DFT results

- In₂Ga₂AsSb₃ in P3m1, Te on the As site (Te_{As}), substituted fraction x = 1/4: LDA (remark: doubtful) net spin magnetization integrated over the cell 0.192 Bohr magnetons, maximum spin magnetic moment on a single atom 0.048 Bohr magnetons
- Bi₄Ge₃O₁₂ in I-43d, Se on the Bi site (Se_{Bi}), substituted fraction x = 1/8: MS-PBEl calculated largest gap near EF 3.311 eV, calculated electronic gap between occupied and empty levels 0.000 eV [experiment: undoped Bi4Ge3O12 (eulytite, I-43d): band gap = 4.1 eV (298 K, approximate)]
- TiRh₅Zn₂ in I4/mmm, (100)-oriented surface, 9.8 Å thick layer: HSE12 electron work function 4.84 eV
- Mg6InAl in P4/mmm, neutral Mg vacancy (next to 4 Al and 8 Mg), 32-atom cell: LDA electronic DOS in a window of about ±0.4 eV centered on the Fermi energy 0.431 states/eV per atom
- Ag₂Cu₂Al in P3m1, Au on the Cu site (Au_{Cu}) (site 4 of 4), with 25% gold: r²SCAN cell length a 2.833 Å, lattice constant c 21.95 Å, average distance from the impurity site to the 12 nearest atoms 2.834 Å, relative change in volume per atom 4.025 %
- Y₂HfP₃ in I4/mmm, (100)-oriented surface, 11.6 Å thick layer: HSE06 electronic DOS in a window of about ±0.2 eV centered on the Fermi energy 0.263 states/eV per atom
- In₅AlN₄As₂ in P3m1: r²SCAN electronic DOS in a window of about ±0.4 eV centered on the Fermi energy 0.138 states/eV per atom
- Ta3Mo in I4/mmm: r²SCAN average volume per atom 17.3 Å^3/atom